Calculated properties

Crystal  Space group  Case  Functional  Remark  Result
gas-phase dissociative electron attachment e⁻ + Mo(NtBu)(NMe2) → Mo(NtBu) + NMe2⁻  -  -  PBE0-D3(BJ)//ωB97X-D3(BJ)  not checked against measurements; a ground state's spin is unsure  minimum energy thermochemically required for the reaction at 0 K 3.31 eV
polar Pca2₁ phase of ZrO2 with 9.38 cat.% Mn and compensating vacancies on 4.69% of O sites  -  cell and ions relaxed to zero stress, single Zr29Mn3O61 SQS cell  r2SCAN+rVV10  a more distorted form of the stress-free polar phase is lower  orientationally averaged static dielectric constant, clamped cell 27.0; long-axis (a) static dielectric constant, strain-clamped 22.0; static dielectric tensor component ε_22 at constant strain 25.9; static dielectric tensor component ε_33 at fixed strain, with 3 along the polar axis c 33.0
beta-Ga2O3  -  Na(Ga), octahedral Ga position, defect charge -2, N_defect = 1 x 10^20 cm^-3, carrier scattering of phonons omitted  HSE06 (partly with r2SCAN force constants) + T-matrix and Boltzmann transport  the same calculation in r2SCAN missed its lab check on dopants that give free carriers  average phonon-defect scattering rate at 1.5 THz due to the mass difference only 0.17 ns⁻¹; average phonon-defect scattering rate at 2 THz due to the mass difference only 0.59 ns⁻¹; average phonon-defect scattering rate at 3 THz due to the mass difference only 2.5 ns⁻¹; average phonon-defect scattering rate at 4 THz due to the mass difference only 12 ns⁻¹; average phonon-defect scattering rate at 6 THz due to the mass difference only 47 ns⁻¹
gaseous GaHFCl  -  name: chlorofluorohydridogallium  B2GP-PLYP-D3(BJ)//ωB97X-D3(BJ)  -  vertical ionization energy 12.03 eV
one Pd atom on free-standing pristine monolayer 1H-WSe2, at 6% biaxial tension  -  -  RPBE on r2SCAN+rVV10 geometries  the same calculation in r2SCAN+rVV10 missed its lab check  −ΔE_ads at the most stable site, relative to the free atom 1.56 eV; energy at the top of the pass-through barrier, relative to the atom far from the sheet 0.35 eV
amorphous oxide with a metal composition of In:Ga:Zn = 3:1:1  -  O atom (bonded to 4 In; 3.86 Å from the defect) at an O vacancy (charge +2; the missing O was bonded to 3 In; nearest metals In at 2.2 Å, In at 2.2 Å, In at 2.7 Å, In at 3.4 Å and In at 3.6 Å)  r2SCAN meta-GGA  such values missed their lab check; a learned potential made the glass; includes a lasting rearrangement of the glass  ¹⁷O NMR quadrupolar coupling parameter C_Q 1.76 MHz; asymmetry parameter η of the electric field gradient tensor 0.12
rock-salt MgO supercell with 2 of its 16 Mg atoms replaced by Be  -  (111) epilayer with -1% biaxial strain, single SQS realization, P1 symmetry, pseudocubic lattice constants a ≤ b ≤ c  DFT-LDA  the same calculation in PBEsol on the r2SCAN+rVV10 structure missed its lab check  optical dielectric constant along the a axis 3.13; high-frequency dielectric constant along b 3.13; optical permittivity ε_∞ along c 3.15
monoclinic HfO2  P21/c, monoclinic  Re(Hf), net spin moment: 0 μB for charge -3, 1 μB for charge -4, metastable defect configuration for charge -3  HSE06 hybrid DFT  one charge is never the lowest (negative U); a lower electronic state was found; such energies were too low in their lab check  classical (Franck-Condon) emission energy for radiative electron capture at charge -3 0.39 eV; vertical photoionization energy for electron emission from charge state -4 2.40 eV
diamond cubic Si  -  (N(Si)–Bi(Si)) defect complex, charge 0, C3v symmetry, atom: the defect's N, with 3 Si as neighbours  r2SCAN meta-GGA  -  largest principal self-force constant with all other atoms frozen 18.8 eV/Å²; intermediate principal value of the onsite force-constant tensor Φ_ii (all other atoms clamped) 18.2 eV/Å²; on-site IFC (softest axis, other atoms fixed) 5.71 eV/Å²
Al at the (10-13)[1-210] symmetric tilt grain boundary in hcp Ru  -  one solute atom per 0.67 nm²  RPBE  only its sign in r2SCAN was checked against measurements  Rice-Wang change in work of separation per solute atom, solute at its most stable site on either fracture surface (negative if embrittling) -0.60 eV
bond cleavage in CH3C(CH3)CH3* yielding CH3C(CH2)CH3* + H* on ε-TaN(10-11) terminated by N atoms  -  -  RPBE//rev-vdW-DF2  not checked against measurements  surface reaction energy ΔE, each adsorbate in its own cell -0.89 eV
amorphous InGaZnO4 with a low mass density of 5.53 g cm⁻³  -  O atom (bonded to 1 In and 3 Zn; 2.92 Å from the defect) at an O vacancy (charge +2; the missing O was bonded to 1 In, 1 Ga and 1 Zn; nearest metals Zn at 2.4 Å, In at 2.5 Å, Ga at 2.7 Å, Zn at 3.0 Å and In at 3.2 Å)  r2SCAN meta-GGA  such values missed their lab check; a learned potential made the glass  ¹⁷O NMR quadrupolar coupling parameter C_Q 2.94 MHz; asymmetry parameter η of the electric field gradient tensor 0.66
bare Mo(110) versus hydroxylated monoclinic ZrO2(-111), with 4.5 bridging OH per nm²  -  initial uptake of MoO2Cl2 after the inhibitor bis(dimethylamino)dimethylsilane (100 Pa; a layer with a one-molecule gap in each cell wherever it stays), at 10 Pa precursor  transition-state theory on optB88-vdW//r2SCAN+rVV10 (no better than guessing on published processes)  r2SCAN+rVV10 missed its lab check on sticking probabilities; first steps on ideal surfaces, not a film's selectivity; this approach missed its lab check on selectivity; uptake on Mo(110) is rough  decadic logarithm of the uptake rate ratio r(Mo(110))/r(ZrO2) at 250 °C 0.0
N at a subsurface interstitial site of Rh(100)  -  N: 1.7 at./nm², strongest-binding site ≤ 2.15 Å deep  BEEF-vdW on rescaled rev-vdW-DF2 geometries  the same calculation in rev-vdW-DF2 missed its lab check on pure metals  nitrogen absorption energy (gas reference: NH3 minus 3/2 H2, negative for exothermic uptake) 1.95 eV; energy relative to adsorbed N 1.37 eV
gaseous NI2⁻  -  triplet, in loosely held pieces, anion of: nitrogen diiodide  r2SCAN-D4//ωB97X-D3(BJ)  -  S–T gap E_singlet − E_triplet (without ZPVE) 0.47 eV
wurtzite GaN with Be on 25% of the cation sites and Sn on 25% of the cation sites  -  stress-free, one quasi-random Ga24Be12Sn12N48 cell  HSE06 hybrid DFT  not checked against measurements  a-axis lattice constant 3.180 Å; lattice constant c 5.130 Å